Calculated properties

Within transition-state theory on PBEsol with r2SCAN+rVV10's prefactor, a single Al adatom at an A-type step on Al(111) with Cu in every other edge site (remark: the same calculation in r2SCAN+rVV10 missed its lab check on barriers; the added element's arrangement is assumed; the prefactor is assumed, and may be tenfold off; only a scale, as the barrier is under 3 kT) is found to have a per-path rate constant for interlayer hopping down the step at 25 °C of 3.4e+12 s⁻¹, a per-path rate constant for interlayer hopping down the step at 100 °C of 3.4e+12 s⁻¹, a per-path rate constant for interlayer hopping down the step at 250 °C of 3.4e+12 s⁻¹ and a per-path rate constant for interlayer hopping down the step at 400 °C of 3.4e+12 s⁻¹.